RuCp2 adsorbed on bare α-quartz SiO2(0001), closed by siloxane bridges, coverage 0.70 per nm², intact
functional: HSE06-D3//r²SCAN+rVV10
remark: not checked against measurements
adsorption energy (negative if bound): -0.57 eV

trisilylamine adsorbed on fluorinated β-Ga2O3(010), with 2.9 terminal F and 8.7 bridging F per nm², coverage 0.73 per nm², intact
functional: r²SCAN+rVV10
remark: not checked against measurements; the surface is metastable, as it has a lower form; at best metastable, as a reacted form is lower in r2SCAN+rVV10
adsorption energy (negative if bound): -1.31 eV

Si(OEt)4 adsorbed on hydroxylated monoclinic ZrO2(-111), with 4.5 bridging OH per nm², coverage 0.75 per nm², intact
functional: rev-vdW-DF2//r²SCAN+rVV10
remark: not checked against measurements; a bond of the surface opens
adsorption energy (negative if bound): -2.09 eV

WF5/W(110)
functional: RPBE//rev-vdW-DF2
remark: the same calculation in rev-vdW-DF2 missed its lab check
adsorption energy (negative if bound): -2.46 eV
formation energy (against W(s), HF(g) and H2(g)): -3.29 eV

SiHMe3 adsorbed on AlN(0001), with NH2 on three in four of the top Al atoms and NH3 on the rest, coverage 1.00 per nm², intact
functional: ωB97M-V//r²SCAN+rVV10
remark: not checked against measurements; the slab has an unscreened polarization field
adsorption energy (negative if bound): -0.41 eV

adsorbed O2 on Ru(0001) (cyclopentadienyl precoverage 1.9 nm⁻²), 1.59 nm² cell
functional: r²SCAN+rVV10//rev-vdW-DF2
remark: the same calculation in rev-vdW-DF2 missed its lab check on clean surfaces; an adsorbed state may be short-lived
adsorption energy (negative if bound): -2.36 eV

MoO2Cl2 adsorbed on amorphous HfO2 with 6.7 F per nm², coverage 0.84 per nm², intact
functional: RPA+rSE@PBEsol//r²SCAN+rVV10
remark: not checked against measurements; one small patch, and a learned potential made the glass; the surface is metastable, as it has a lower form; at best metastable, as a reacted form is lower in r2SCAN+rVV10
adsorption energy (negative if bound): -1.59 eV

N2O on a Si(100)-(2×1) slab whose dimers each hold one NH2 and one H, with all NH2 on the same side of the row, coverage 0.85 per nm², intact
functional: rev-vdW-DF2//r²SCAN+rVV10
remark: not checked against measurements; at best metastable, as a reacted form is lower in r2SCAN+rVV10
adsorption energy (negative if bound): -0.19 eV

RuCp2 adsorbed on bare α-Al2O3(0001), coverage 0.73 per nm², intact
functional: RPBE-D3//r²SCAN+rVV10
remark: not checked against measurements
adsorption energy (negative if bound): -1.41 eV

SiH2I2 on clean RuAl(110), coverage 1.00 per nm², intact
functional: rev-vdW-DF2
remark: the same calculation in r2SCAN+rVV10 missed its lab check; at best metastable, as a reacted form is lower in r2SCAN+rVV10
adsorption energy (negative if bound): -1.55 eV

Pt(MeCp)Me3 adsorbed on bare TiN(111), ending in Ti, coverage 1.08 per nm², intact
functional: vdW-DF2
remark: the same calculation in r2SCAN+rVV10 missed its lab check; the program warned about an electronic state; partly dissociated, with a bond stretched by over 18%; at best metastable, as a reacted form is lower in r2SCAN+rVV10
adsorption energy (negative if bound): -1.63 eV

NH3 on N-terminated ε-TaN(10-11)
functional: optB88-vdW//rev-vdW-DF2
remark: the same calculation in rev-vdW-DF2 missed its lab check
adsorption energy (negative if bound): -1.72 eV

SiF3N(CH3)2 on Si-terminated C54-TiSi2(111)
functional: r²SCAN+rVV10//rev-vdW-DF2
remark: the same calculation in rev-vdW-DF2 missed its lab check
adsorption energy (negative if bound): -0.54 eV
formation energy (against CH4(g), NH3(g), SiH4(g), HF(g) and H2(g)): -3.20 eV

CO adsorbed on the Rh(211) surface with 5.6 preadsorbed CO per nm², 1.07 nm² cell
functional: optB88-vdW//rev-vdW-DF2
remark: the same calculation in rev-vdW-DF2 missed its lab check on clean surfaces
adsorption energy (negative if bound): -1.81 eV
change in adsorption energy from the clean surface (positive if weaker): 0.30 eV

O2 on OH-terminated 4H-SiC(0001), all top-layer Si dangling bonds capped by OH, coverage 1.02 per nm², intact
functional: rev-vdW-DF2//r²SCAN+rVV10
remark: not checked against measurements; an idealized termination
adsorption energy (negative if bound): -0.09 eV

Ti(OMe)4 adsorbed on bare Ge(100), with buckled dimers (p(2×2)), coverage 0.78 per nm², intact
functional: HSE06-D3//r²SCAN+rVV10
remark: the same calculation in r2SCAN+rVV10 missed its lab check; counts from the monomer, though the vapour can be largely dimers
adsorption energy (negative if bound): -1.45 eV

PhSH adsorbed on amorphous Si2N2O with 1.7 NH2, 3.4 OH and 3.4 NH per nm², coverage 0.85 per nm², intact
functional: RPBE-D3//r²SCAN+rVV10
remark: not checked against measurements; one small patch, and a learned potential made the glass; the surface is metastable, as it has a lower form
adsorption energy (negative if bound): -0.73 eV

MoO2Cl2 adsorbed on diamond(100)-(2×1), with one H on each dimer atom, coverage 0.99 per nm², intact
functional: RPBE-D3//r²SCAN+rVV10
remark: not checked against measurements
adsorption energy (negative if bound): -0.38 eV

PtF3* on Si-terminated PtSi(011) (setting with b < a < c)
functional: optB88-vdW//rev-vdW-DF2
remark: the same calculation in rev-vdW-DF2 missed its lab check; some starts fell apart, so it may be short-lived
adsorption energy (negative if bound): -5.31 eV
formation energy (against Pt(s), HF(g) and H2(g)): 0.20 eV

F adatom on Mo(321) precovered with 5.4 F atoms per nm², 1.11 nm² cell
functional: RPBE//rev-vdW-DF2
remark: the same calculation in rev-vdW-DF2 missed its lab check on clean surfaces
adsorption energy (negative if bound): -4.50 eV
change in adsorption energy from the clean surface (positive if weaker): 0.86 eV

CHF3 on Si0.5Ge0.5(100)-(2×1):H, one H on every dimer atom, coverage 0.82 per nm², intact
functional: r²SCAN+rVV10
remark: not checked against measurements; one random arrangement of the alloy
adsorption energy (negative if bound): -0.22 eV

pyridine adsorbed on fluorinated anatase TiO2(101), with 5.2 terminal F and 5.2 bridging F per nm², coverage 0.86 per nm², intact
functional: rev-vdW-DF2//r²SCAN+rVV10
remark: not checked against measurements
adsorption energy (negative if bound): -0.69 eV

Ru(EtCp)2 adsorbed on bare Cu2O(111), coverage 0.81 per nm², intact
functional: r²SCAN+rVV10
remark: not checked against measurements; the surface is metastable, as it has a lower form
adsorption energy (negative if bound): -1.66 eV

TiCl4 on an initially clean, non-crystalline InGaZnO4 surface, coverage 0.86 per nm², intact
functional: RPBE-D3//r²SCAN+rVV10
remark: not checked against measurements; one small patch, and a learned potential made the glass
adsorption energy (negative if bound): -2.28 eV